Calculated properties

formula & symmetry & case & method & remark & result \\
\hline
melt-quenched amorphous InGaZnO$_4$ (quench rate 3 K/ps) & - & O atom (bonded to 2 In and 2 Ga; 3.92 Å from the defect) at interstitial H (charge -1; as a hydroxyl; nearest metals Ga at 2.4 Å, In at 2.5 Å, In at 2.8 Å, In at 3.2 Å and Zn at 3.3 Å) & LAK on r²SCAN geometries & such values missed their lab check; a learned potential made the glass; it may ionize in a larger cell; metals trap two of the electrons, and in HSE06 such forms are almost never as stable as charge +1; includes a lasting rearrangement of the glass; the sign means little, as η is near 1 & nuclear quadrupole coupling constant C_Q of ¹⁷O 1.99 MHz \\
wurtzite GaN with Zn on 4.17% of the cation sites and O on 4.17% of the anion sites & - & stress-free, one quasi-random Ga46Zn2N46O2 cell, single domain & r²SCAN+rVV10 & - & piezoelectric tensor component e33 at fixed internal coordinates -0.86 C/m2; internal-strain contribution to the piezoelectric constant e33 1.67 C/m2; clamped-ion C33 458 GPa \\
gas-phase proton-transfer reaction Ir(CH2CHCH2)(CO)3 + HI → IrI(CO)3 + CH3CHCH2 & - & - & ωB97X-D3(BJ) & - & Ir–I internuclear separation for the new bond in the first-listed product 2.62 Å; Ir–I Mayer bond order in the first product (new bond) 0.75; first product's Hirshfeld charge on iridium -0.04 e; distance between the newly bonded H and C atoms in the second product 1.10 Å; H–C Mayer bond order in the second product (new bond) 0.96 \\
zinc-blende Ge$_{0.5}$Si$_{0.5}$ & - & Rh$_\text{Si}$, dopant-favourable growth limit, (Δμ_Rh, Δμ_Si) = (-1.72, 0) eV with respect to the elements & r²SCAN with HSE06 band edges & not checked against measurements & defect formation energy at the valence band maximum (q = +1) 2.17 eV; defect formation energy at the valence band maximum (q = 0) 2.60 eV; defect formation energy at the valence band maximum (q = -1) 3.48 eV; defect formation energy at the valence band maximum (q = -2) 4.96 eV; formation energy with the Fermi level at midgap 2.60 eV \\
H-precovered 4H-SiC(0001) surface with bilayer steps, bare only where the reaction needs open sites & - & reaction SiH3CH3(g) → SiH2CH3* + H* (dissociative adsorption; SiH2CH3 goes to the C atom and H to the Si atom) at an atom of a step's edge and a top atom bonded to it (bare C and bare Si), surface cell area 2.62 nm² & RPBE//r²SCAN+rVV10 & r2SCAN+rVV10 missed its lab check on barriers & E$_a$ (relative to the adsorbed state) 0.28 eV; ΔE$_{TS}$ with reactants at infinite separation as reference 0.23 eV; barrier for the reverse reaction 1.88 eV \\
the reaction Al(CH3)3* + MoO2Br2* → Al(CH3)3Br* + MoO2Br* on Mo(111) & - & - & rev-vdW-DF2 & this method puts whole depositions too far uphill & reaction energy with each species adsorbed separately 1.47 eV \\
5-atom Ti cluster on bare TiN(111), ending in Ti & - & non-reacted adsorption configuration & PBEsol & the same calculation in r2SCAN+rVV10 missed its lab check; includes a change of the slab's own moment; the slab's magnetism may be an artefact & energy of the heaped or upright form less the flat-lying form 1.35 eV \\
an O vacancy in amorphous In-Ga-Zn oxide (In:Ga:Zn = 1:2:1) & - & 171-atom sample no. 3 & HISS & a learned potential made the glass; not checked against measurements; corrected for the glass's own relaxation & CTL (+2/0) depth from the CBM, most stable site at each charge 0.27 eV \\
aqueous oxidation of the Si-Si bond of SiH(GeH3)2-SiH3 (a cluster model of SiGe) by peracetic acid & - & extra explicit H2O: 3, etchant: 1 mol/L, mechanism: one-step oxidation & ωB97M-V/C-PCM//B3LYP-D4 & this method missed its lab check & ΔG$_{RC}$ relative to isolated reactants (T = 25 °C) 36.6 kJ mol⁻¹; Gibbs energy of the transition state relative to the separated reactants (2 Si-O bonds form, Si-Si breaks, O-O breaks and 2 H transfers, 25 °C) 126.8 kJ/mol; G$_{rel}$ of the product complex (25 °C, reference: infinitely separated reactants) -450.6 kJ mol⁻¹ \\
halite-type AlN with lutetium replacing 4.17% of the host cations & - & cell and ions relaxed to zero stress, single Al$_{46}$Lu$_2$N$_{48}$ SQS cell & r²SCAN & the same calculation in r2SCAN+rVV10 missed its lab check & energy difference from the wurtzite phase, E − E$_{wurtzite}$ 354.5 meV per formula unit \\
the transition state of the gas-phase reaction MoOCl4 + Si(OH)2(OSiH3)2 → MoO(OSi(OH)(OSiH3)2)Cl3 + HCl & - & singlet path; second reactant: a molecular model of a geminal silanol; surface modeled: silica & ωB97X-D3(BJ) & - & absolute frequency of the imaginary mode 890 cm-1; total Hirshfeld charge of the reactant 1 fragment 0.05 e \\
Si–H bond-breaking reaction of the model silicon cluster SiH(SiH$_3$)$_2$-H with water in the aqueous phase & - & associative pathway in pure water, 3 extra explicit H2O & ωB97M-V/SMD//B3LYP-D4 & this method missed its lab check & electronic energy change on forming the reactant complex from the isolated reactants -18.7 kJ mol⁻¹; E$_{elec}$ rel. to isolated reactants (TS1, Si-O formation, 2 × H transfer) 78.6 kJ mol⁻¹; adduct-intermediate electronic energy measured from the reactants at infinite separation 79.7 kJ mol⁻¹; electronic energy of the second transition state relative to the separated reactants (Si-H breaks and 2 H transfers) 87.6 kJ/mol; electronic energy of the product complex relative to the isolated reactants -45.6 kJ mol⁻¹ \\
reaction HfF$_2$Cl(g) + e⁻ → HfFCl⁺(g) + F(g) + 2e⁻ & - & - & PBE0-D3(BJ)//ωB97X-D3(BJ) & not checked against measurements & minimum energy thermochemically required for the reaction at 0 K 14.22 eV \\
α-cristobalite SiO2(101) with 2.4 OSiMe3 and 2.4 OH per nm² & - & recoil ejection of CH3 from the surface, CH$_3$ with 1 C-Si bond to the surface given a translational kick straight out along the normal, its C starting 1.00 Å under the highest atom, in a 1.63 nm² cell at 0 K & r²SCAN molecular dynamics & not checked against measurements; the threshold for a recoil of one of its atoms alone could be quite different & energy threshold for recoil-induced ejection (E$_{thr}$) 4.87 eV; ratio of threshold recoil energy to frozen-atom removal energy 1.14 \\
AbA–BcB–AbA–BaB stacking configuration of 4-layer WS$_2$ & - & sites labeled bottom to top, uppercase for anions and lowercase for cations & optB86b-vdW & not checked against measurements & van der Waals gap between the facing atomic planes of layers 1 and 2 from the bottom 3.066 Å; van der Waals gap between the facing atomic planes of layers 2 and 3 from the bottom 3.064 Å; van der Waals gap between the facing atomic planes of layers 3 and 4 from the bottom 3.074 Å \\
the gas-phase dissociative ionization e⁻ + MgCp(NCO) → MgCp + NCO⁺ + 2 e⁻ & - & - & B2GP-PLYP-D3(BJ)//ωB97X-D3(BJ) & not checked against measurements & minimum energy thermochemically required for the reaction at 0 K 16.68 eV \\
AlNi & Pm$\bar{3}$m, no. 221 & Ru$_\text{Al}$ & RPBE on r²SCAN geometries & not checked against measurements & solution energy of Ru relative to bulk Ru and bulk Al 1.99 eV \\
polar orthorhombic (Pca21) ZrO2 with Mg on 3.12% of the cation sites and compensating vacancies on 1.56% of the O sites & - & (001) film at 0% biaxial strain, one quasi-random Zr31MgO63 cell, lowest unconstrained path found for polarization reversal in 32 formula units & HSE06 on r²SCAN+rVV10 geometries & not checked against measurements; the path passes a structure below both polar states & activation barrier for ferroelectric switching 33.1 meV per formula unit \\
gaseous MoEt⁻ & - & quintet, anion of: ethylmolybdenum & ωB97X-D3(BJ) & - & center–ligand internuclear distance R(Mo–C) 2.160 Å \\
amorphous Si3N4 with 4.3 NH2 and 4.3 NH per nm² & - & HfCl4 adsorbed on a full inhibitor layer of HCOOH (bound by HCOOH + NH2* → CHO2* + NH3; 4.3 per nm²), less one molecule per cell,, 1.16 nm² cell & optB88-vdW//r²SCAN+rVV10 & not checked against measurements; one patch of a glass that a learned potential made; the slab has a lower form & adsorption energy for molecular (undissociated) adsorption, negative if favorable -1.50 eV \\
vertical heterostructure of anti-aligned WSe$_2$ (bottom, AbA) and MoSe$_2$ (top, BaB) monolayers & - & stacking read from the bottom up, capitals denote anions, lattice-matched by strain, electrostatically doped in a symmetric double-gate geometry, carrier temperature 300 K, ions clamped & LDA & not checked against measurements; rough if the carriers fill a light pocket & Fermi-level offset E$_F$ − E$_v$ at a p-type sheet carrier concentration of 3×10¹³ cm⁻² -52 meV; Fermi-level offset E$_F$ − E$_v$ at a p-type sheet carrier concentration of 1×10¹³ cm⁻² 0 meV; Fermi-level offset E$_F$ − E$_v$ at a p-type sheet carrier concentration of 0.3×10¹³ cm⁻² 38 meV; electron chemical potential referenced to the conduction band minimum (CBM) at n$_{2D}$ = 0.3×10¹³ cm⁻² -66 meV; electron chemical potential referenced to the conduction band minimum (CBM) at n$_{2D}$ = 1×10¹³ cm⁻² -32 meV; electron chemical potential referenced to the conduction band minimum (CBM) at n$_{2D}$ = 3×10¹³ cm⁻² 3 meV \\
alpha-phase Al$_2$O$_3$ with a clean exposed (0001) plane & - & ordered monolayer of the carboxylic acid C11H5F17O2 (R-COOH → RCOO* + H*, R = 1H,1H,2H,2H-perfluorodecyl, H* on a surface anion), Γ = 2.04 molecules nm⁻², 2/cell & rev-vdW-DF2 & this kind of calculation missed its lab check; a surface atom has sunk, which raises the work function, and another form may be as low & SAM thickness (uncoated surface's top atom to molecules' top atom, H atoms excluded) 9.5 Å \\
zinc-blende InP & F-43m & I on P's site, charge +2, no free-carrier scattering, 1e20 defects/cm³ & HSE06 (partly with r²SCAN force constants) + T-matrix and Boltzmann transport & the same calculation in r2SCAN missed its lab check on dopants that give free carriers; the defect's scattering is probably a little low & κ$_{lat}$(200 K) 27.4 W m-1 K-1; κ$_{lat}$(400 K) 15.9 W m-1 K-1; κ$_{lat}$(600 K) 11.5 W m-1 K-1 \\
gas-phase reaction GeH3(SiH3) → GeH2 + SiH4 & - & - & r²SCAN-D4//PBE0-D3(BJ) & the same calculation in ωB97M-V missed its lab check; the saddle lies below the separated products & ΔH‡_298K for a single step 141.0 kJ mol⁻¹ \\